DFT results

boron phosphide (BP) (space group F$\bar{4}$3m), Al replacing B at the coherent twin interface with (111) twin plane, rotation twin, charge state 0, relative to the same site in the bulk / PBEsol on rescaled r2SCAN geometries (VASP) (remark: not checked against measurements) / relative energy of the site in a hexagonally stacked layer 1.0 Å from the fault centre towards the anion-terminated face: -0.091 eV / segregation energy in a cubic-stacked layer 1.6 Å from the fault centre towards the cation face: -0.103 eV
Cl-terminated Si(001)-(2×1), reaction H2(g) + Cl* → H* + HCl(g) (exchange with a surface group; the two bonds swap partners) at a surface Si atom, surface cell area 2.36 nm² / RPBE//r2SCAN+rVV10 (remark: not checked against measurements) / adsorption energy before reaction (negative if bound): 0.01 eV / net reaction energy including product desorption, from separated reactants to separated products: 0.49 eV / reaction energy excluding product desorption (separated reactants to adsorbed products): 0.54 eV / desorption energy of the gas-phase product: -0.05 eV